Simulation summary

Crystal; Symmetry; Case; lab value; Method; Result
zinc-blende InP; -; -; band gap 1.35 eV (300 K); B3PW91; calculated energy band gap 1.54 eV
Ni (111) surface; Fm3̄m, cubic; 9.9 Å slab; -; LDA; "average nearest-neighbor distance ⟨d_NN⟩ 2.406 Å; separation of the film's two opposite outermost atomic planes 7.862 Å; smallest interatomic separation 2.402 Å"
ordered Zr₀.₂₅Ti₀.₇₅O₂; Pm, monoclinic; Nb substituting for Ti (site 3 of 3), substituted fraction x = 1/6; -; PET-OMat-S (machine-learned potential); substitution energy 1.77 eV
BiSb₃Se₂Te₄; Cm, monoclinic; neutral Te vacancy (site 4 of 4), 30-atom supercell, elemental reference states; -; PBE+D3(BJ); formation enthalpy 1.70 eV
Al4P2AsSb; R3m; Te substituting for Sb, 1 in 4; -; GGA-PBE; substitution energy 0.13 eV
ordered NbS₀.₅Te₁.₅; -; two-dimensional crystal; -; GGA-PBEsol; "lattice parameter a 3.497 Å; unit-cell parameter b 6.146 Å; average nearest-neighbor distance ⟨d_NN⟩ 2.596 Å; out-of-plane distance between the outermost atoms 3.844 Å; average distance from Te to its 3 nearest neighbors 2.798 Å"
ordered LiTa₀.₅Nb₀.₅O₃; R3, rhombohedral; -; -; GW (G0W0@PBE); calculated energy band gap 5.05 eV
NbVO₅; Cc, monoclinic; -; -; HSE06; "calculated largest gap near E_F 3.418 eV; calculated HOMO-LUMO energy gap ΔE_HL 3.418 eV"